First-principles data

At the r2SCAN meta-GGA level, MnK$_{3}$O$_{3}$Se (R3c) shows a C11 of 49.7 GPa, a C12 of 19.1 GPa, a C13 of 19.9 GPa, a C33 of 35.9 GPa, a C44 of 14.2 GPa and a C14 of 1.2 GPa. At the r2SCAN meta-GGA level, Hf3FeZn2 (Cmmm) shows a magnetic polarization J of 0.027 T and a P(E$_{F}$) of 50 %. According to r2SCAN+U+rVV10, CoRb$_{2}$Br$_{2}$F$_{2}$ (C2/m) has a ΔE$_{f}$ of -2.10 eV/atom. At the HSE06 hybrid DFT level, potassium nitrite (KNO$_{2}$) (Cm) shows a computed minimum vertical gap between the valence and conduction bands of 4.58 eV and a computed E$_{g}$ (with SOC) of 4.54 eV. According to r2SCAN meta-GGA, PbTl$_{3}$Rb$_{3}$O$_{8}$ (R$\bar{3}$m) has a first-neighbor distance r(Pb–O) of 2.21 angstrom, a first-neighbor distance r(Tl–O) of 2.29 angstrom and a first-neighbor distance r(Rb–O) of 2.87 angstrom. According to r2SCAN meta-GGA, Cs2Cd3F8 (C2/m) has a mean atomic volume of 21.0 Å³ per atom. At the r2SCAN meta-GGA level, VPt5Ge (P4/mmm) shows a zz component of the V electric-field-gradient tensor in its principal axis system of -2.71 ×10²¹ V/m², an EFG asymmetry parameter η at the V site of 0.00, a V quadrupolar coupling constant C$_{Q}$ (absolute value) of 3.41 MHz, a highest ν$_{NQR}$(V) of 0.730 MHz, a zz component of the Ge electric-field-gradient tensor in its principal axis system of 1.62 ×10²¹ V/m² and an EFG asymmetry parameter η at the Ge site of 0.00. At the r2SCAN+U level, ferrous fluoride (FeF$_{2}$) (C2/m) shows an electron effective mass of 0.54 m0.